DFT results

C₆Ca₃Mg in Pm, no. 6 by DFT (r2SCAN) (remark: doubtful: the cell and its end members may not have kept one structure) -> enthalpy of mixing ΔH_mix from the Pnnm end members Mg₂C₃ and Ca₂C₃ 16.79 meV/atom